Simulation summary

PBEsol (partly with r²SCAN force constants) + T-matrix and Boltzmann transport gives a Zn_Si center in 4H-carborundum (P6₃mc) (4H, hex. Si site, net charge -2, 1E+20 defects/cc, excl. free-carrier scattering, orientation avg.) (remark: the same calculation in r2SCAN missed its lab check on dopants that give free carriers; the defect's scattering is probably a little low; from a small supercell, whose images affect the defect strongly) a lattice thermal conductivity at room temperature with a boundary scattering length of 20 nm of 24.6 W/(m·K), a lattice thermal conductivity at room temperature with a boundary scattering length of 100 nm of 52.2 W/(m·K) and a lattice thermal conductivity at room temperature with a boundary scattering length of 1000 nm of 93.1 W/(m·K).